Crystal  Space group  Theory  Result
rhombohedral Cs2PbBi2Te5  R3m, no. 160  r²SCAN+rVV10  density 6.47 g/cm³; energy above competing phases 1 meV/atom; cohesive energy 2.92 eV/atom
hexagonal CaHgGa  P-6m2, no. 187  r²SCAN  density 7.41 g/cm³; energy above competing phases 33 meV/atom; cohesive energy 2.34 eV/atom; states at Fermi level 0.32 per eV per atom
BiHg2F5  Amm2  optB86b-vdW  density 8.54 g/cm³; energy above competing phases 54 meV/atom
tetragonal SrS2  P4/mbm, no. 127  r²SCAN  density 3.45 g/cm³; energy above competing phases 67 meV/atom
rhombohedral LiScS2  R-3m, no. 166  r²SCAN  density 2.68 g/cm³; energy above competing phases -87 meV/atom
tetragonal SrPo6Te2  P4/nmm, no. 129  GGA-PBEsol  density 8.26 g/cm³; states at Fermi level 0.38 per eV per atom
Ag9Cu8Ga21O36  P-3m1  r²SCAN  density 6.81 g/cm³; energy above competing phases 62 meV/atom; cohesive energy 4.47 eV/atom; states at Fermi level 0.08 per eV per atom
triclinic Hg2Mo2O7  P-1, no. 2  r²SCAN  density 6.32 g/cm³; energy above competing phases 41 meV/atom; cohesive energy 4.51 eV/atom